First-principles data

At the r²SCAN level, MgPdAu6 (Fmmm) shows a crystal density of 15.98 g/cm^3, a decomposition energy (negative if stable) of 20 meV/atom, a cohesive energy per atom of 3.52 eV/atom and a D(EF) of 0.30 per eV per atom.